First-principles data

HSE06 hybrid DFT gives Al2ZnC [R-3m] a N(E) within ~0.2 eV of EF of 0.158 states/eV per atom and a Fermi velocity averaged over the Fermi surface of 6.792 10⁵ m/s.

HSE06 hybrid DFT predicts that SnCuAgY [F-43m] (remark: doubtful: it includes the strain energy of another functional's geometry) has a formation energy from the elements of -0.4 eV/atom.